Calculated properties

Within r2SCAN+rVV10, Cs₃ZnCl₅ [#140] (remark: without LO-TO splitting) is found to have a top optical phonon of 296 cm-1.
Within DFT (r2SCAN), AgCuHgSnS₄ [#82] (remark: without LO-TO splitting) is found to have a top optical phonon of 334 cm-1.
tetrathallium mercury hexaiodide [#128] was studied in r2SCAN+rVV10 (remark: without LO-TO splitting), where its top optical phonon equals 174 cm-1.
Within DFT (r2SCAN), Sr2CoScPO3 [P4/nmm] (remark: without LO-TO splitting) is found to have a top optical phonon of 648 cm-1.